Computed values

DFT (r2SCAN) gives CdHg3S2Se2 (No. 35) (same cell size and shape as Hg3ZnS2Se2) an onset of strong absorption (10 per μm) of 1.934 eV, a reflectance at 589 nm of 26.61 %, a refractive index at 589 nm of 3.013, an extinction coefficient at 589 nm of 0.564, a refractive index at 193 nm of 2.027 and an extinction coefficient at 193 nm of 1.554.
v2-sregTM gives MgWSe4 (P2/c) a density of states within about 0.4 eV of the Fermi level of 0.258 states/eV per atom.
vdW-DF-cx gives VSe2 (vanadium diselenide) (No. 160) (under 0.5 GPa) a volume of 19.5 Å³ per atom.
SG4 gives TiNiCu2 (P21/m) (-1% biaxial strain in the (001) plane) a calculated band gap of 0.00 eV.